Simulation summary

| compound | symmetry | case | method | conduction-band conductivity mass m*σ based on HSE06 band energies [m0] |
|---|---|---|---|---|
| CdI2-type germanium disulfide | - | carriers: electrons | a thermal average over PBEsol's bands (fitted to HSE06's) | 0.384 |
| MgZn3Se4 | I-42m | - | a thermal average over PBEsol's bands (fitted to HSE06's) | 0.163 |
| GaO (gallium monoxide) | #61 | carriers: electrons | a thermal average over PBEsol's bands (fitted to HSE06's) | 0.280 |
| luzonite-type Ga0.75Al0.25As | - | - | a thermal average over PBEsol's bands (fitted to HSE06's) | 0.100 |
| Ba2Pd(PO4)2 | #12 | - | a thermal average over PBEsol's bands (fitted to HSE06's) | 2.294 |
| Pr(SH)2Br | P21/m | - | a thermal average over PBEsol's bands (fitted to HSE06's) | 0.700 |
| Zn4SiO6 | P3 | carriers: electrons | a thermal average over PBEsol's bands (fitted to HSE06's) | 0.354 |
| zinc-blende GeSi | F-43m | - | a thermal average over PBEsol's bands (fitted to HSE06's) | 0.283 |